Simulation summary

[SevenNet-0 (machine-learned potential)] MgGeIn2Ga2O8 (Cm) (remark: doubtful: it relaxed to a cell whose proportions differ from the given one's by over 8%): incompressibility = 116 GPa
[DFT (PBEsol)] NaLaTa2O6 (Fm-3m): incompressibility = 211 GPa
[MACE-MPA-0 (machine-learned potential)] Co3Cu2 (R-3m): incompressibility = 164 GPa
[EAM (force field)] CuAg3Co3 (Cm): incompressibility = 137 GPa
[DFT (r2SCAN)] HgKF3 (Pm-3m): incompressibility = 60 GPa
[MACE-MPA-0 (machine-learned potential)] In3PAs2 (Immm): incompressibility = 68 GPa
[MACE-MPA-0 (machine-learned potential)] Zr2NbN (Immm): incompressibility = 130 GPa
[optPBE-vdW] AlSeF (P-1): incompressibility = 25 GPa
[SevenNet-l3i5 (machine-learned potential)] AgPt6Fe (P4/mmm): incompressibility = 214 GPa
[DFT (r2SCAN)] PbLa2CaO6 (R-3): incompressibility = 88 GPa
[PET-MAD-S 1.6 (machine-learned potential)] IrTi4Al5 (P4/mmm): incompressibility = 124 GPa
[PET-MAD-S 1.6 (machine-learned potential)] RaP2O6 (P-31m), on the lattice of RaAs2O6: incompressibility = 74 GPa
[PET-OMAD-S (machine-learned potential)] HfSr2S4 (Pbam): incompressibility = 57 GPa
[DFT (PBEsol)] Ir2FeCr (Pmmm): incompressibility = 280 GPa
[PET-OMat-S (machine-learned potential)] Ni3PdRu2GeSi2 (Ama2): incompressibility = 206 GPa
[DFT (PBEsol)] Cs2KInCl4 (Cm): incompressibility = 12 GPa
[PET-OMAD-S (machine-learned potential)] Hf3TiP4 (P-3m1): incompressibility = 146 GPa
[DFT (r2SCAN)] Ag2CuSn (P4/mmm): incompressibility = 98 GPa
[optB88-vdW] Cd3SbCl3 (Pm-3m): incompressibility = 47 GPa
[MACE-MPA-0 (machine-learned potential)] AlCrF6 (Fm-3m): incompressibility = 111 GPa
[DFT (r2SCAN)] Al8Sb7As (Fmm2): incompressibility = 58 GPa
[DFT (r2SCAN)] In2CN2O2 (P6_3/mmc): incompressibility = 148 GPa
[PET-OMat-S (machine-learned potential)] Pd7Mn (Cmmm): incompressibility = 131 GPa
[DFT (r2SCAN)] Sn4Cd2La3 (C2/m): incompressibility = 54 GPa
[PET-OMat-S (machine-learned potential)] InHgCsCl6 (P312): incompressibility = 13 GPa
[hybrid DFT (HSE06)] Pd5Y2Si2 (P4/mmm): incompressibility = 137 GPa
[PET-MAD-S 1.6 (machine-learned potential)] Fr2KGaCl6 (Fm-3m): incompressibility = 23 GPa
[PET-OMat-S (machine-learned potential)] SrCrF6 (Fm-3m): incompressibility = 49 GPa
[SevenNet-l3i5 (machine-learned potential)] ScInS2 (R3m): incompressibility = 45 GPa
[DFT (PBEsol)] FeRbF6 (R-3), lattice fixed to that of KFeF6: incompressibility = 25 GPa
[rev-vdW-DF2] SbSeCl (P6_3mc): incompressibility = 25 GPa
[DFT (PBEsol)] CuCNSe (P6_3mc): incompressibility = 48 GPa